First-principles data

Crystal & Case & Functional & Remark & QCC C_Q for In-115 [MHz] \\
\hline
amorphous In-Ga-Zn-O (In:Ga:Zn = 4:2:3) & In atom (bonded to 5 O; 3.98 Å from the defect) at an O vacancy (charge +2; the missing O was bonded to 2 In, 1 Ga and 1 Zn; nearest metals Zn at 2.0 Å, In at 2.2 Å, Ga at 2.3 Å, In at 2.6 Å and Zn at 3.1 Å) & HSE06 on r²SCAN geometries & such values missed their lab check, which had only other elements; a learned potential made the glass & -371 \\
a-InGaZnO$_{4}$ at a low density of 4.75 g/cm³ & In atom (bonded to 5 O at 2.03 to 2.23 Å), defect-free, quenched sample 2 & r²SCAN with semicore states & such values missed their lab check, which had only other elements; a learned potential made the glass & 452 \\